Calculated properties

[HSE06-D3//r2SCAN+rVV10] TaF5 precursor or reactant on a fluorinated monoclinic HfO2(-111) surface with 18.3 fluorine atoms per nm², molecular adsorbate, areal density 0.76 nm⁻² (remark: not checked against measurements; counts from the monomer, though the vapour can be largely dimers; the surface is metastable, as it has a lower form; a bond of the surface opens): adsorption energy, defined as E(adsorbate/surface) − E(surface) − E(free adsorbate) = -1.41 eV
[HSE06-D3//r2SCAN+rVV10] H2O adsorbed at the bare (010) face of α-MoO3, molecular adsorbate, areal density 0.77 nm⁻²: adsorption energy, defined as E(adsorbate/surface) − E(surface) − E(free adsorbate) = -0.25 eV
[ωB97M-V//r2SCAN+rVV10] RuCpEt(CO)2 adsorbed on amorphous SiO2 with 4.1 F per nm², molecular adsorbate, areal density 0.69 nm⁻² (remark: not checked against measurements; one small patch, and a learned potential made the glass; the surface is metastable, as it has a lower form): adsorption energy, defined as E(adsorbate/surface) − E(surface) − E(free adsorbate) = -0.86 eV
[RPBE//rev-vdW-DF2] adsorbed MoOI on Mo(111) (remark: the same calculation in rev-vdW-DF2 missed its lab check): energy of adsorption (negative = exothermic) = -5.90 eV, E_form using solid Mo and HI, H2O and H2 gases as references = -3.19 eV
[vdW-DF2] Zr(OiPr)4 adsorbed on bare Cu(111), molecular adsorbate, areal density 0.67 nm⁻² (remark: the same calculation in r2SCAN+rVV10 missed its lab check; counts from the monomer, though the vapour can be largely dimers): adsorption energy, defined as E(adsorbate/surface) − E(surface) − E(free adsorbate) = -1.05 eV
[r2SCAN+rVV10] HfF4 on an a-Al2O3 surface with an OH density of 7.2 nm⁻², molecular adsorbate, areal density 0.90 nm⁻² (remark: not checked against measurements; one small patch, and a learned potential made the glass; the surface is metastable, as it has a lower form; a bond of the surface opens): adsorption energy, defined as E(adsorbate/surface) − E(surface) − E(free adsorbate) = -2.96 eV
[RPBE-D3//r2SCAN+rVV10] SiMe3Cl adsorbed on Si0.5Ge0.5(100), with OH on each dimer's Si and H on its Ge, on alternate sides of the row, molecular adsorbate, areal density 0.82 nm⁻² (remark: not checked against measurements; one random arrangement of the alloy): adsorption energy, defined as E(adsorbate/surface) − E(surface) − E(free adsorbate) = -0.50 eV
[r2SCAN+rVV10//rev-vdW-DF2] Ru(cymene)(chd) adsorbed on Ru(0001) precovered with 0.6 cymene per nm², 1.59 nm² cell, chd: 1,3-cyclohexadiene, cymene: p-cymene (remark: the same calculation in rev-vdW-DF2 missed its lab check on clean surfaces): energy of adsorption (negative = exothermic) = -1.94 eV, adsorption energy penalty vs. the clean surface (positive = weaker binding) = 0.40 eV
[HSE06-D3//r2SCAN+rVV10] SOCl2 adsorbed on hydroxylated monoclinic ZrO2(-111), with 4.5 bridging OH per nm², coverage 0.75 per nm², intact (remark: not checked against measurements; at best metastable, as a reacted form is lower in r2SCAN+rVV10): adsorption energy, defined as E(adsorbate/surface) − E(surface) − E(free adsorbate) = -1.02 eV
[ωB97M-V//r2SCAN+rVV10] tBuNH2 adsorbed on bare Si(100), with buckled dimers (p(2×2)), molecular adsorbate, areal density 0.85 nm⁻² (remark: the same calculation in r2SCAN+rVV10 missed its lab check): adsorption energy, defined as E(adsorbate/surface) − E(surface) − E(free adsorbate) = -2.03 eV
[rev-vdW-DF2//r2SCAN+rVV10] Hf(NMe2)4 adsorbed on bare anatase TiO2(101), molecular adsorbate, areal density 0.52 nm⁻² (remark: not checked against measurements; partly dissociated, with a bond stretched by over 18%): adsorption energy, defined as E(adsorbate/surface) − E(surface) − E(free adsorbate) = -2.91 eV
[r2SCAN+rVV10] NF3 over Ir(111) partly covered by a (2×2) O adlayer of one-quarter monolayer in fcc threefold hollows, molecular adsorbate, areal density 0.98 nm⁻² (remark: not checked against measurements; at best metastable, as a reacted form is lower in r2SCAN+rVV10): adsorption energy, defined as E(adsorbate/surface) − E(surface) − E(free adsorbate) = -0.65 eV
[rev-vdW-DF2] HNEtMe adsorbed on bare C54-TiSi2(001), molecular adsorbate, areal density 0.64 nm⁻² (remark: not checked against measurements; the thin slab distorts; the surface is metastable, as it has a lower form): adsorption energy, defined as E(adsorbate/surface) − E(surface) − E(free adsorbate) = -1.38 eV
[r2SCAN+rVV10//rev-vdW-DF2] adsorbed BH3 on Rh(211) (remark: the same calculation in rev-vdW-DF2 missed its lab check; the slab's lower magnetic state isn't used): energy of adsorption (negative = exothermic) = -3.06 eV
[r2SCAN+rVV10] SiH2(NHtBu)2 adsorbed on fluorinated wurtzite ZnO(10-10), with 11.9 F per nm², molecular adsorbate, areal density 0.50 nm⁻² (remark: not checked against measurements; the surface is metastable, as it has a lower form; a bond of the surface opens): adsorption energy, defined as E(adsorbate/surface) − E(surface) − E(free adsorbate) = -1.78 eV
[r2SCAN+rVV10] Hf(OMe)4 adsorbed on Co(0001), with a full layer of H in fcc hollows, molecular adsorbate, areal density 1.19 nm⁻² (remark: not checked against measurements; counts from the monomer, though the vapour can be largely dimers): adsorption energy, defined as E(adsorbate/surface) − E(surface) − E(free adsorbate) = -0.75 eV
[ωB97M-V//r2SCAN+rVV10] GaCl3 adsorbed on bare Ge(100), with buckled dimers (p(2×2)), coverage 0.78 per nm², intact (remark: the same calculation in r2SCAN+rVV10 missed its lab check; counts from the monomer, though the vapour can be largely dimers): adsorption energy, defined as E(adsorbate/surface) − E(surface) − E(free adsorbate) = -2.36 eV
[r2SCAN+rVV10//rev-vdW-DF2] HN(CH3)2 adsorbed on Ni(111) (remark: the same calculation in rev-vdW-DF2 missed its lab check): energy of adsorption (negative = exothermic) = -1.32 eV, energy of formation from CH4(g), NH3(g) and H2(g) = 0.79 eV
[optB88-vdW//rev-vdW-DF2] Mo/N-terminated β-Mo2N(001) with adsorbed MoO2Br (remark: the same calculation in rev-vdW-DF2 missed its lab check): energy of adsorption (negative = exothermic) = -5.46 eV, E_form using solid Mo and HBr, H2O and H2 gases as references = -4.06 eV
[RPA+rSE@PBEsol//r2SCAN+rVV10] HfCl4 adsorbed on AlN(0001), with NH2 on three in four of the top Al atoms and NH3 on the rest, coverage 1.00 per nm², intact (remark: not checked against measurements; the slab has an unscreened polarization field): adsorption energy, defined as E(adsorbate/surface) − E(surface) − E(free adsorbate) = -1.69 eV
[rev-vdW-DF2] Ti(OMe)4 adsorbed on bare TiN(100), molecular adsorbate, areal density 0.86 nm⁻² (remark: the same calculation in r2SCAN+rVV10 missed its lab check; counts from the monomer, though the vapour can be largely dimers): adsorption energy, defined as E(adsorbate/surface) − E(surface) − E(free adsorbate) = -3.74 eV
[r2SCAN+rVV10] ClF3 adsorbate on β-phase Si3N4(0001) with 6.0 F and 6.0 NH per nm², molecular adsorbate, areal density 0.67 nm⁻² (remark: not checked against measurements): adsorption energy, defined as E(adsorbate/surface) − E(surface) − E(free adsorbate) = -0.41 eV
[ωB97M-V//r2SCAN+rVV10] benzene adsorbed on bare Cu2O(111), molecular adsorbate, areal density 0.81 nm⁻²: adsorption energy, defined as E(adsorbate/surface) − E(surface) − E(free adsorbate) = -1.21 eV
[r2SCAN+rVV10] Cl2 adsorbed on bare GaN(10-10), coverage 1.01 per nm², intact (remark: not checked against measurements; at best metastable, as a reacted form is lower in r2SCAN+rVV10): adsorption energy, defined as E(adsorbate/surface) − E(surface) − E(free adsorbate) = -0.91 eV